Calculated properties

At the r2SCAN+D3(BJ) level, Mo4SSe7 [Pm] (-2% uniaxial strain along [100]) shows a distance from molybdenum to the furthest atom in its first coordination sphere of 2.530 Å and a mean transverse strain ε_trans of 0.412 %.
According to DFT (PBEsol), MoSnS4 [Imma, No. 74] (at 1 GPa) has a distance from molybdenum to the furthest atom in its first coordination sphere of 2.415 Å and a change in cell volume of -2.828 %.
According to DFT (PBE), MoW2O9 [Cmmm, No. 65] (-1% uniaxial strain along [100]) has a distance from molybdenum to the furthest atom in its first coordination sphere of 1.915 Å and a mean transverse strain ε_trans of 0.136 %.
At the DFT (r2SCAN) level, WMoN2 [Imm2] (-1.6% biaxial strain in the (010) plane) shows a distance from molybdenum to the furthest atom in its first coordination sphere of 2.186 Å and an out-of-plane strain normal to (010) of 1.073 %.
According to DFT (LDA), MoLiPO5 [Pnma, No. 62] (+1% biaxial strain in the (100) plane) has a distance from molybdenum to the furthest atom in its first coordination sphere of 2.109 Å and an out-of-plane strain normal to (100) of -0.355 %.
According to DFT (r2SCAN), WMo [Cmme] (+3% biaxial strain in the (100) plane) has a distance from molybdenum to the furthest atom in its first coordination sphere of 2.779 Å and an out-of-plane strain normal to (100) of -1.971 %.
At the DFT (r2SCAN) level, Mo3W [C2/m, No. 12] (-1% biaxial strain in the (010) plane) shows a distance from molybdenum to the furthest atom in its first coordination sphere of 2.743 Å and an out-of-plane strain normal to (010) of 0.882 %.
At the PBE+D3(BJ) level, Mo2WS4Se2 [Cm, No. 8] (+0.75% uniaxial strain along [010]) shows a distance from molybdenum to the furthest atom in its first coordination sphere of 2.536 Å and a mean transverse strain ε_trans of -0.164 %.
According to DFT (PBEsol), Mo3TiC4 [C2/m, No. 12] (+1% biaxial strain in the (001) plane) has a distance from molybdenum to the furthest atom in its first coordination sphere of 2.206 Å and an out-of-plane strain normal to (001) of -0.558 %.
According to PBE+D3(BJ), ReMo3S8 [Imm2, No. 44] (+1.2% uniaxial strain along [100]) has a distance from molybdenum to the furthest atom in its first coordination sphere of 2.431 Å and a mean transverse strain ε_trans of -0.277 %.
At the DFT (r2SCAN) level, Mo2WTa [P2/m, No. 10] (-2% biaxial strain in the (001) plane) shows a distance from molybdenum to the furthest atom in its first coordination sphere of 2.834 Å and an out-of-plane strain normal to (001) of 2.006 %.
At the DFT (PBE) level, W5Mo [Cmmm] shows a distance from molybdenum to the furthest atom in its first coordination sphere of 2.760 Å.
At the DFT (PBE) level, TaMoCo3Ni3 [Pm] (-0.75% biaxial strain in the (001) plane) shows a distance from molybdenum to the furthest atom in its first coordination sphere of 2.627 Å and an out-of-plane strain normal to (001) of 0.598 %.
At the DFT (r2SCAN) level, Ta2WMoP4 [Pmm2] (+0.5% uniaxial strain along [100]) shows a distance from molybdenum to the furthest atom in its first coordination sphere of 2.470 Å and a mean transverse strain ε_trans of -0.131 %.
At the DFT (PBEsol) level, orthorhombic MoGe2 (+3.6% uniaxial strain along [100]) shows a distance from molybdenum to the furthest atom in its first coordination sphere of 2.859 Å and a mean transverse strain ε_trans of -0.831 %.
At the DFT (LDA) level, MoPt5 [Cm] (+1% biaxial strain in the (001) plane) shows a distance from molybdenum to the furthest atom in its first coordination sphere of 2.877 Å and an out-of-plane strain normal to (001) of -1.157 %.
At the DFT (PBEsol) level, Mo2W [Fmmm, No. 69] (+1.5% uniaxial strain along [001]) shows a distance from molybdenum to the furthest atom in its first coordination sphere of 2.743 Å and a mean transverse strain ε_trans of -0.454 %.
At the DFT (PBE) level, RuMoSr2Ba2O8 [Amm2, No. 38] (-2% biaxial strain in the (001) plane) shows a distance from molybdenum to the furthest atom in its first coordination sphere of 2.102 Å and an out-of-plane strain normal to (001) of 1.394 %.
At the DFT (PBE) level, Mo2WTaP4 [Cm, No. 8] (+2% biaxial strain in the (100) plane) shows a distance from molybdenum to the furthest atom in its first coordination sphere of 2.573 Å and an out-of-plane strain normal to (100) of -1.039 %.
According to PBE+D3(BJ), Mo3WS8 [Imm2, No. 44] has a distance from molybdenum to the furthest atom in its first coordination sphere of 2.406 Å.
At the DFT (PBEsol) level, AgMo [Cmmm, No. 65] shows a distance from molybdenum to the furthest atom in its first coordination sphere of 3.403 Å.
According to DFT (PBEsol), Cr3MoO8 [P2/m, No. 10] (-0.8% uniaxial strain along [001]) has a distance from molybdenum to the furthest atom in its first coordination sphere of 1.997 Å and a mean transverse strain ε_trans of 0.305 %.
At the PBE+D3(BJ) level, MoWSe4 [P21/m, No. 11] (+2.4% uniaxial strain along [100]) shows a distance from molybdenum to the furthest atom in its first coordination sphere of 2.836 Å and a mean transverse strain ε_trans of -0.743 %.
At the rVV10 level, MoWO6 [P21/m, No. 11] (-2% biaxial strain in the (001) plane) shows a distance from molybdenum to the furthest atom in its first coordination sphere of 2.059 Å and an out-of-plane strain normal to (001) of 3.347 %.
At the DFT (PBEsol) level, Fe2MoB4 [Immm, No. 71] (-1.5% uniaxial strain along [001]) shows a distance from molybdenum to the furthest atom in its first coordination sphere of 2.433 Å and a mean transverse strain ε_trans of 0.406 %.
At the PBE+D3(BJ) level, MoSSe [Cm, No. 8] (-2.4% biaxial strain in the (100) plane) shows a distance from molybdenum to the furthest atom in its first coordination sphere of 2.516 Å and an out-of-plane strain normal to (100) of 0.942 %.
At the DFT (PBEsol) level, CrMo7N8 [Pmm2, No. 25] (+2.4% biaxial strain in the (001) plane) shows a distance from molybdenum to the furthest atom in its first coordination sphere of 2.248 Å and an out-of-plane strain normal to (001) of -1.566 %.
At the PBE+D3(BJ) level, MoW3S8 [Imm2] (-2% biaxial strain in the (010) plane) shows a distance from molybdenum to the furthest atom in its first coordination sphere of 2.392 Å and an out-of-plane strain normal to (010) of 0.680 %.
At the DFT (PBEsol) level, MoZrO4 [P21, No. 4] (+4.5% uniaxial strain along [001]) shows a distance from molybdenum to the furthest atom in its first coordination sphere of 2.167 Å and a mean transverse strain ε_trans of -1.559 %.
According to rev-vdW-DF2, MoW3Se8 [Pmm2, No. 25] (+1.6% uniaxial strain along [100]) has a distance from molybdenum to the furthest atom in its first coordination sphere of 2.549 Å and a mean transverse strain ε_trans of -0.311 %.
At the DFT (PBE) level, Mo2NbTaP4 [Imm2, No. 44] (-0.8% biaxial strain in the (100) plane) shows a distance from molybdenum to the furthest atom in its first coordination sphere of 2.466 Å and an out-of-plane strain normal to (100) of 0.746 %.
According to PBE+D3(BJ), Mo4Te3S5 [Cm, No. 8] (-1.5% biaxial strain in the (100) plane) has a distance from molybdenum to the furthest atom in its first coordination sphere of 2.720 Å and an out-of-plane strain normal to (100) of 0.654 %.